First-principles data

Mg2Zn3O5 (space group R3m) by PBEsol => formation energy -1.93 eV per atom
BaTiRuAs₂ (space group I4̄m2) by optB86b-vdW (remark: doubtful: it includes the strain energy of another functional's geometry) => formation energy -0.86 eV per atom
BeZn₃S₂Se₂ (space group R3m) by r2SCAN => formation energy -0.93 eV per atom
Ba2ZnP2 (space group Ibam) by r2SCAN => formation energy -1.11 eV per atom
silicon(IV) oxide (space group Ibam) by HSE06 (remark: doubtful: it includes the strain energy of another functional's geometry) => formation energy -2.92 eV per atom [experiment: SiO2 (cristobalite): formation enthalpy -909.5 kJ/mol (298 K, marked uncertain)]
Y₄MgZn (space group P4/mmm) by PBEsol => formation energy -0.13 eV per atom
CdZn₃O₄ (space group Amm2) by PBEsol => formation energy -1.30 eV per atom
GaB2P3 (space group P3m1) by HSE06 => formation energy -0.24 eV per atom
BaSn₃Te₄ (space group Pm3̄m) by PBEsol => formation energy -0.58 eV per atom
cesium dibromoiodate(I) (space group P6₃/mmc) by PBEsol => formation energy -1.15 eV per atom
YBiO3 (space group R3c) by HSE06 => formation energy -2.44 eV per atom
Nb₆NiGa (space group Pm3̄) by BLYP (remark: doubtful: it includes the strain energy of another functional's geometry) => formation energy -0.05 eV per atom